Simulation summary

With HSE06@PBE, we obtain for the (001) face of rutile tin(IV) oxide (8.0 Å thick film) a calculated band gap of 2.15 eV. As measured, bulk SnO2 (P42/mnm) has a band gap of 3.54 eV. With GGA-PBEsol, we obtain for the (010) surface of GaAlS3 (Cc) (6.4 Å film) a calculated band gap of 2.17 eV.